Computed values

the MnPd<sub>4</sub>Zn(010) surface [P2<sub>1</sub>/m] (film thickness 8.3 Å) was studied in LDA (remark: not the ground state), where its mean density of states in a window of roughly ±0.2 eV centred on E<sub>F</sub> equals 0.356 states/eV per atom and its maximum local spin moment equals 4.313 μ_B.